With GGA-PBEsol, we obtain for Ga3AgPtPd3La2 in Cm, #8 ((001) in-plane biaxial strain of -2%) a density of states within about 0.4 eV of the Fermi level of 0.496 states/eV per atom, an energy relative to the unstrained cell of 3.893 meV/atom and a mean in-plane stress, positive in tension of -2.033 GPa.
Calculations on IrMoSi in Pnma, #62 with HSEsol+SOC yield a density of states within about 0.4 eV of the Fermi level of 0.541 states/eV per atom.
Calculations on In5Te6 in C2/m, #12 ((010) in-plane biaxial strain of -1.5%) with v2-sregTM yield a density of states within about 0.4 eV of the Fermi level of 0.305 states/eV per atom.
Calculations on Ni17La2 in R-3m, #166 with HSE12s yield a density of states within about 0.4 eV of the Fermi level of 0.278 states/eV per atom, a spin polarisation near the Fermi level of -24.60 % and a largest spin moment on one atom of 1.048 μB.
Calculations on MoV3C4 in Imma, #74 with r²SCAN yield a density of states within about 0.4 eV of the Fermi level of 0.556 states/eV per atom and an energy relative to the P4/mmm order of -5.990 meV/atom.
With MVS, we obtain for Ni3PtPdCo3 in Fmmm, #69 a density of states within about 0.4 eV of the Fermi level of 1.118 states/eV per atom, a spin polarisation near the Fermi level of -78.68 % and a largest spin moment on one atom of 2.103 μB.
Calculations on MoNb2TiS8 in Imm2, #44 (lattice parameters set to ZrNb2MoS8 values) with r²SCAN+D3(BJ) yield a density of states within about 0.4 eV of the Fermi level of 0.637 states/eV per atom.
Calculations on InCo2Sr2 in Immm, #71 (magnetic moments reversed on every other (001) plane) with GGA-PBEsol yield a density of states within about 0.4 eV of the Fermi level of 1.030 states/eV per atom, a largest spin moment on one atom of 0.958 μB and an energy relative to the ferromagnetic start of -0.89 meV per Co atom.
Calculations on Pt3Pd5V4 in C2, #5 ((001) in-plane biaxial strain of +3%) with OFR2 yield a density of states within about 0.4 eV of the Fermi level of 0.833 states/eV per atom.
Calculations on Mn5Ga6 in Immm with HSE (remark: doubtful: it relaxed to a cell whose proportions differ from the given one's by over 8%) yield a density of states within about 0.4 eV of the Fermi level of 0.348 states/eV per atom, a spin polarisation near the Fermi level of -22.10 % and a largest spin moment on one atom of 4.197 μB.
With GGA-PBEsol, we obtain for Ag14RhCo in Cmmm, #65 a density of states within about 0.4 eV of the Fermi level of 0.542 states/eV per atom, a spin polarisation near the Fermi level of -35.42 % and a largest spin moment on one atom of 1.741 μB.
Calculations on TaVO4 in Pmn21 (on the lattice of TaNbO4) with SCAN yield a density of states within about 0.4 eV of the Fermi level of 0.256 states/eV per atom, a spin polarisation near the Fermi level of 75.85 % and a largest spin moment on one atom of 1.934 μB.
Calculations on PtSn2NbTe8 in P2/m, #10 with r²SCAN+D3(BJ) yield a density of states within about 0.4 eV of the Fermi level of 0.506 states/eV per atom.
With vdW-DF3-opt2, we obtain for WNb10 in C2/m, #12 a density of states within about 0.4 eV of the Fermi level of 1.325 states/eV per atom.
With SCAN, we obtain for AlB2-type manganese diboride a density of states within about 0.4 eV of the Fermi level of 0.146 states/eV per atom and a largest spin moment on one atom of 3.056 μB. In the lab, it shows an ordered moment of 2.6 μB (for Mn, 77 K).
With GGA-PBEsol, we obtain for In2Ga3SbN3As3 in P31m, #157 a density of states within about 0.4 eV of the Fermi level of 0.291 states/eV per atom.